diffusion of the interstitial F along the (112)[1-10] symmetric tilt grain boundary in θ-CuAl2 by RPBE (remark: not checked against measurements) => E_seg relative to the same defect in bulk CuAl₂ (negative = bound) -0.28 eV